Simulation summary

Crystal  System  Functional  Remark  N_gauche in the tails [per cell]  Mean count of surface attachment bonds [per molecule]  Average S(molecule)–Cu(surface) bond distance [Å]
bare Cu(100) surface  ordered monolayer of the thiol C8H18S (R-SH → RS* + ½ H2, R = octyl), surface density 4.51 molecules per nm², 2 in each cell  rev-vdW-DF2  without the metal adatoms that real thiolates bind  0  4  2.34